Simulation summary

[PBEsol+DMFT at 600 K with J = 0.2 eV] orthorhombic CrVO4 in Cmcm, j: 0.2, double counting: following, bands: pbesol, kelvin: 600: magnetic ions' share of the states at the poorer edge of the gap by DMFT, taken as 0 if there is no gap or a wide band sets it = 71 %